Simulation summary

r²SCAN predicts that an O atom (bonded to 1 In, 1 Ga and 2 Zn; 3.25 Å from the defect) at an O vacancy (charge 0; the missing O was bonded to 1 In, 1 Ga and 2 Zn; nearest metals Ga at 1.5 Å, Zn at 1.8 Å, In at 2.3 Å, Zn at 2.6 Å and Ga at 3.4 Å) in amorphous InGaZnO4 (cooled at 270 K/ps) (remark: such values missed their lab check; a learned potential made the glass; the structure isn't a minimum in HSE06; includes a lasting rearrangement of the glass) has a C_Q (e²qQ/h) of ¹⁷O of 3.24 MHz and an electric-field-gradient (EFG) asymmetry η of 0.80.